{"formula": "triclinic Ge₂H₃I₃", "sg": "No. 1", "xc": "hybrid DFT (HSE06)", "computed E_g^dir [eV]": 2.62}